Simulation summary

r2SCAN+rVV10 run on Al2AsSb (R3m), +2% biaxial strain in the (11-20) plane, other dimensions held finished: strain energy = 9.748 meV per atom, mean in-plane stress σ_∥ (positive = tensile) = 2.937 GPa
DFT-r2SCAN run on Zr3HfO8 (Pmm2), +1% uniaxial strain parallel to [001] finished: strain energy = 0.852 meV per atom, σ_uniaxial (tensile > 0) = 2.810 GPa
rigid-ion Morse (force field) run on Li8SiGeO8 (Amm2), +1% uniaxial strain parallel to [010] finished: strain energy = 0.357 meV per atom, σ_uniaxial (tensile > 0) = 1.211 GPa
GFN1-xTB (tight binding) run on rhombohedral MoS2, +1.2% uniaxial strain parallel to [11-20] (remark: doubtful: it relaxed to a cell whose proportions differ from the given one's by over 8%) finished: strain energy = 1.060 meV per atom, σ_uniaxial (tensile > 0) = 1.568 GPa
DFT-PBEsol run on cubic perovskite BaMoO3 (Pm-3m), -1% biaxial strain in the (110) plane finished: strain energy = 2.804 meV per atom, mean in-plane stress σ_∥ (positive = tensile) = -3.442 GPa
DFT-PBEsol run on wurtzite SiGe (P6_3mc), +2.4% equibiaxial strain in (11-20), other strain components zero finished: strain energy = 15.09 meV per atom, mean in-plane stress σ_∥ (positive = tensile) = 4.479 GPa
DFT-PBE run on TiSnSe4, 2D sheet, in-plane ε_xx = ε_yy = -1.6% finished: strain energy = 5.422 meV per atom, average in-plane stress (tensile positive) = -1.237 N/m
MACE-MPA-0+D3(BJ) (machine-learned potential) run on InGaAl2O6 (R3), +1.6% biaxial strain parallel to (0001) finished: strain energy = 7.020 meV per atom, mean in-plane stress σ_∥ (positive = tensile) = 7.033 GPa
MACE-MPA-0 (machine-learned potential) run on InBiPBr, 2D sheet, in-plane ε_xx = ε_yy = +4% finished: strain energy = 12.14 meV per atom, average in-plane stress (tensile positive) = 1.262 N/m
MACE-MPA-0 (machine-learned potential) run on WO3 (Cmcm), +2.4% uniaxial strain parallel to [001] finished: strain energy = 11.22 meV per atom, σ_uniaxial (tensile > 0) = 10.39 GPa
SevenNet-l3i5 (machine-learned potential) run on LuCoGa5 (P4/mmm), -3% uniaxial strain parallel to [001] finished: strain energy = 4.435 meV per atom, σ_uniaxial (tensile > 0) = -2.750 GPa
PET-OMat-S (machine-learned potential) run on Sr2CdFeO4 (I4/mmm), -1.6% biaxial strain in the (100) plane finished: strain energy = 4.961 meV per atom, mean in-plane stress σ_∥ (positive = tensile) = -3.354 GPa
DFT-PBE run on Cu2HgSnSe4 (I-4), +2% biaxial strain in the (001) plane, other dimensions held finished: strain energy = 6.453 meV per atom, mean in-plane stress σ_∥ (positive = tensile) = 2.027 GPa
DFT-PBE run on tetragonal SrMoO4, +1% uniaxial strain parallel to [001] finished: strain energy = 0.189 meV per atom, σ_uniaxial (tensile > 0) = 0.720 GPa
PET-OMat-S (machine-learned potential) run on InGaAl2Se6 (R3), +2.4% equibiaxial strain in (0001), other strain components zero finished: strain energy = 12.47 meV per atom, mean in-plane stress σ_∥ (positive = tensile) = 3.448 GPa
DFT-PBE run on Nb2AsP (Cm), +2% uniaxial strain parallel to [100] finished: strain energy = 3.841 meV per atom, σ_uniaxial (tensile > 0) = 3.668 GPa